Simulation summary

N on O's site near the interface of SiO2 on the polar faces of 4H-SiC, 0.9 Å into the amorphous SiO2 from interface 1, the Si face, (0001), of 4H-SiC against SiO2, at a site bonded to 2 Si | HSE06 (remark: one site in one model; one charge is only metastable; its rebonding leaves an atom further out short of a bond; not converged with the cell's size; this method missed its lab check) | Fermi level above the 4H-SiC VBM at which charge states +2 and +1 have equal formation energy: -0.31 eV | ε(+2/+1) relative to the conduction band minimum of 4H-SiC, measured downward: 3.45 eV | trap energy E$_{T}$ − E$_{V}$ for the +2/+1 transition, with respect to the a-SiO$_{2}$ valence band: 1.91 eV | E$_{C}$ − E$_{t}$ (+2/+1, a-SiO$_{2}$): 5.56 eV